First-principles data

rVV10 run on AlB3N4 in Imm2 finished: volume = 10.3 Å³ per atom
PET-OMat-S (machine-learned potential) run on indium monotelluride, two-dimensional structure, isotropic in-plane strain of +1% (remark: without LO-TO splitting) finished: highest zone-center phonon frequency = 190 cm⁻¹
PBEsol run on V3Al in Pm-3n finished: lattice constant a = 4.751 Å, density = 5.567 g/cm³, mean distance to the nearest neighbour = 2.446 Å [lab value: a = 4.829 Å (A15)]
WC run on Li2MgPb in Fm-3m finished: density of states within about 0.2 eV of the Fermi level = 0.263 states/eV per atom, mean Fermi velocity = 8.375 10⁵ m/s
PBEsol run on TiHfCN in P4/mmm, +1.6% uniaxial strain along [001], other dimensions held finished: mean distance to the nearest neighbour = 2.220 Å, shortest distance from Hf to its first shell of neighbours = 2.220 Å, longest distance from Hf to its first shell of neighbours = 2.229 Å
AM05 run on CuNb in Cmcm finished: formation energy = 0.08 eV per atom
HSE06@PBE run on W3MoO12 in Pmm2, -2.4% (001) biaxial strain finished: calculated band gap = 1.96 eV
PET-OMat-S (machine-learned potential) run on LiMnRhO4 in Imma, +1% axial strain in the [100] direction finished: energy relative to the unstrained cell = 0.567 meV/atom, uniaxial stress, positive in tension = 1.667 GPa